{"formula": "Sn2PtS4Se2", "sg": "P3m1", "xc": "PBEsol+SOC", "calculated minimum direct energy gap [eV]": 1.301}
{"formula": "orthorhombic CaO2", "sg": "No. 63", "case": "(001) in-plane biaxial strain of +3%", "xc": "AM05", "total energy per atom referenced to zero strain [meV atom⁻¹]": 9.389, "avg. in-plane stress (+ = tension) [GPa]": 3.387}
{"formula": "tetragonal TiCuAl2", "sg": "No. 123", "xc": "PET-OMat-S (machine-learned potential)", "formation energy from the elements [eV per atom]": -0.39}
{"formula": "rhombohedral Cd3HgS2Se2", "sg": "No. 160", "xc": "Stillinger-Weber (force field)", "remark": "without LO-TO splitting", "ω_max(Γ) [cm^-1]": 357}